First-principles data

When anion-doped polar o-HfO2 with 1.56% of the anion sites occupied by C and 1.56% of the O sites vacant as charge compensation (stress-free, Hf32CO62 cell) is calculated with r2SCAN+rVV10, the density is 10.486 g/cm³ and the effective polar phonon frequency is 302 cm-1.
When randomly placed Ar atoms on Rh sites in Rh (Fm-3m) (2.9 per 100 lattice sites) is calculated with PBEsol, the density is 12.3 g/cm³ and the volume change from the perfect crystal with as many sites (uncertain by 0.5 points or more) is 1.4 %.